Calculated properties

Calculations on Hf6CO2 in P-31m with r2SCAN+rVV10 yield a heat of formation of -1.51 eV/atom. Calculations on LaSc<sub>6</sub>GaN<sub>8</sub> in C2/m, monoclinic with r2SCAN yield a heat of formation of -1.75 eV/atom. Calculations on Hf4PtSe5Te5 in P3m1 with rMS-RPBEl (remark: doubtful: it includes the strain energy of another functional's geometry) yield a heat of formation of -0.90 eV/atom. Calculations on Sn<sub>3</sub>TeS<sub>3</sub>Se<sub>2</sub> in P3m1, trigonal with HSE06+D3(BJ) (remark: doubtful: it includes the strain energy of another functional's geometry) yield a heat of formation of -0.41 eV/atom. Calculations on Cd<sub>2</sub>Pb<sub>3</sub>O<sub>8</sub> in C2/m, monoclinic with r2SCAN yield a heat of formation of -1.07 eV/atom. Calculations on NbPt<sub>2</sub> in Fd-3m, cubic with r2SCAN yield a heat of formation of -0.32 eV/atom. Calculations on NaPbRhH6 in F-43m with PBEsol yield a heat of formation of -0.15 eV/atom. Calculations on Y3Co2Zn4 in P-6 with HSE06 yield a heat of formation of -0.12 eV/atom.